Simulation summary

ZnTe (P6$_3$mc, no. 186), P63mc starting geometry (form 2) by PET-OMAD-S (machine-learned potential) => energy relative to the P63mc (form 1) structure 0.580 meV/atom